Computed values

DD-r2SCANH with spin-orbit coupling run on Sr4Ti3GeO12 in P4/m finished: calculated band gap = 3.98 eV
r2SCAN+D4 run on Ta4Sb7Se17 in P3 finished: compression modulus = 35 GPa
r2SCAN run on Tl₁₂Ru₁₂O₄₁ in P3m1 finished: G = 81 GPa, Young's modulus (Y) = 208 GPa
r2SCAN+rVV10 run on ordered CaTe₀.₅Se₀.₅ in Pmmn finished: ΔHf = -2.11 eV per atom